DFT results

- tetragonal Pd5Sn2 (P4/mmm): HSE06 hybrid DFT (remark: without LO-TO splitting) ω_max(Γ) 216 cm-1
- orthorhombic tungsten mononitride (WN) (Pnma): GGA-PBEsol density of states within about 0.2 eV of the Fermi energy 0.403 states/eV per atom, Voigt–Reuss–Hill shear modulus 239.3 GPa, Young's modulus E in the Hill approximation 597.5 GPa, isotropic Poisson ratio (VRH) 0.249, longitudinal wave speed c_L in a polycrystal 6.582 km/s, isotropic aggregate V_S 3.807 km/s [measured: WN (phase not stated): Young's modulus 390 GPa (single crystal)]